Simulation summary

Within PBE0, Ba(N₃)₂ [P2₁/m, #11] is found to have a computed band-gap energy of 5.87 eV.
Within r²SCAN0, PdSe [P42/mbc] (on the r2SCAN structure) is found to have a computed min. direct gap of 1.70 eV.